polar orthorhombic (Pca21) HfO2 with La on 3.12% of the cation sites and Nb on 3.12% of the cation sites, stress-free, one quasi-random Hf30LaNbO64 cell by GGA-PBEsol -> tr(ε^S)/3 (static, relative) 23.5, ε11^S (static, a = long axis) 20.9, static dielectric constant along b at fixed strain 26.1, clamped static relative permittivity along the polar axis c 23.5
H interstitial in 3:1:2 (In:Ga:Zn) amorphous In-Ga-Zn oxide, mean over sites by HSE06 hybrid DFT (remark: a learned potential made the glass; not checked against measurements; leaves out levels buried in the valence band, so may be too shallow; some of its traps are shallow in r2SCAN, and may ionise in a larger cell) -> filled Kohn-Sham defect level relative to the conduction band minimum (charge -1, as a hydroxyl beside two trapped electrons) -0.57 eV
isolated neutral Mo–Tl atom pair, lowest electronic state found, positive if the Tl end is positive by scalar-relativistic r2SCAN -> dipole moment μ at an interatomic distance of 0.4 Å -3.88 D, dipole moment μ at an interatomic distance of 0.45 Å -1.88 D, dipole moment μ at an interatomic distance of 0.5 Å -3.93 D, dipole moment μ at an interatomic distance of 0.6 Å -5.94 D, dipole moment μ at an interatomic distance of 0.7 Å -5.04 D, dipole moment μ at an interatomic distance of 0.8 Å -4.47 D
baddeleyite-type hafnium oxide, N–N defect pair (N_i–N_i), charge 0, atom: N with 1 N at 1.14 Å and 5 Hf at 2.33 to 2.91 Å, part of the defect by HSE06 ΔSCF on r2SCAN geometries (remark: such values missed their lab check) -> N 1s XPS chemical shift vs. N on the O site (q = -1) 6.05 eV